Simulation summary

When ilmenite NaSbO3 in R-3 is calculated with r²SCAN, the electronic contribution to the dielectric constant from r2SCAN is 3.10.